compound  system  functional  distance between the Si and F atoms that become bonded in the reaction [Å]  MBO(Si–F) for the bond formed during the reaction
product complex for the gas-phase ligand-exchange reaction ZrH₃F + SiH₄ → ZrH₄ + SiH₃F  spin multiplicity 1  ωB97X-D3(BJ)  1.62  1.09
the product complex of the gas-phase ligand exchange AlF3 + SiH(CH3)3 → AlHF2 + SiF(CH3)3  singlet  ωB97X-D3(BJ)  1.71  0.73
gas-phase MoO₂F₂···SiH(CH₃)₃ adduct formed prior to ligand exchange to MoH(O)₂F and SiF(CH₃)₃  spin multiplicity 1  ωB97X-D3(BJ)  3.17  0.00